DFT results

According to r2SCAN, rhombohedral NaSe2V (R-3m, rhombohedral) has a rms displacement along one axis at 298 K (Na) of 0.132 Å, a rms displacement along one axis at 298 K (V) of 0.098 Å and a rms displacement along one axis at 298 K (Se) of 0.092 Å.
At the r2SCAN+rVV10 level, monoclinic BaS2Sn (Pm, monoclinic) shows a spontaneous polarisation of 58.4 μC/cm², a switching barrier upper bound of 143 meV/atom, a polar well depth upper bound of 143 meV/atom, an ideal switching field upper bound of 28.3 MV/cm and a non-polar reference's energy above the crystal of 143 meV/atom.
At the r2SCAN level, NiSi2P3 (Imm2) shows a plasma energy of 2.6 eV, a root mean square Fermi speed of 0.47 ×10⁶ m/s, a coupling weighted logarithmic mean phonon energy of 19 meV, a coupling weighted root mean square phonon energy of 30 meV, a lambda times mean square phonon energy of 170 meV² and a phonon energy below which half of lambda lies of 15 meV.
According to r2SCAN, monoclinic La5Nb2O12 (C2/m, monoclinic) has a rms displacement along one axis at 298 K (La) of 0.070 Å, a rms displacement along one axis at 298 K (Nb) of 0.067 Å and a rms displacement along one axis at 298 K (O) of 0.085 Å.
According to r2SCAN+rVV10, monoclinic Cd3Sb3Tl2 (C2/m, monoclinic) has a mean on site force constant (Cd) of 61 N/m, a mean on site force constant (Tl) of 22 N/m and a mean on site force constant (Sb) of 90 N/m.
According to r2SCAN, monoclinic BHO4Zn2 (P2_1, monoclinic) has an electronic permittivity of 2.72, an ionic permittivity of 2.79, a refractive index of 1.65, a birefringence of 0.113, a reflectance below the gap of 0.060 and an electronic polarisability of 8.17 Å³ per formula unit.
At the HSE06+SOC level, electrons in BaCu2SiTe4 (I222) shows a Seebeck coefficient at 900 K (doping 1e+18 per cm³) of -281 μV/K, a Seebeck coefficient at 900 K (doping 1e+19 per cm³) of -289 μV/K and a Seebeck coefficient at 900 K (doping 1e+20 per cm³) of -121 μV/K.
According to r2SCAN, cubic N4Nb3Ti (Pm-3m, cubic) has a calculated band gap of 0.00 eV.
At the r2SCAN+SOC level, holes in monoclinic Ba2MgO7Si2 shows a Seebeck coefficient at 300 K (doping 1e+18 per cm³) of 698 μV/K, a Seebeck coefficient at 300 K (doping 1e+19 per cm³) of 500 μV/K, a Seebeck coefficient at 300 K (doping 1e+20 per cm³) of 304 μV/K and a Seebeck coefficient at 300 K (doping 1e+21 per cm³) of 123 μV/K.
At the r2SCAN level, orthorhombic Mg3S2Se (Immm, orthorhombic) shows a static dielectric constant of 16.1.
At the r2SCAN level, Ba2SrWO6 (R-3) shows a highest phonon frequency of 814 cm-1.
According to r2SCAN, tetragonal Ga3Os (P4_2/mnm, tetragonal) (remark: without LO-TO splitting) has a highest zone-center phonon of 307 cm-1.